Simulation summary

crystal & space group & theory & result \\
\hline
Fe5 Ni6 Rh1 & Cmmm & DFT (r2SCAN) & average Fe Bader charge 0.39 e; average Ni Bader charge -0.24 e; average Rh Bader charge -0.51 e \\
Ca3 Mn3 N5 & P-1 & DFT (r2SCAN) & electron m* at 12° relative to the a axis 2.7 m0; effective electron mass at 12° to the [1−11] direction 3.1 m0; effective electron mass at 13° to the [111] direction 5.7 m0 \\
Fe1 Ru5 & Amm2 & DFT (r2SCAN) & ωp 4.24 eV; root-mean-square Fermi velocity 3.53 ×10⁵ m/s; resistivity–mean free path product (ρλ) 11.1 ×10⁻¹⁶ Ω m²; lowest plasma frequency ωp 3.80 eV; Drude plasma energy (maximum over directions) 4.90 eV; ρ × λ (best axis) 8.57 ×10⁻¹⁶ Ω m² \\
Ga2 Hf1 Zn2 Zr1 & P-3m1 & DFT (r2SCAN) & N(EF) with SOC 0.34 per eV per atom \\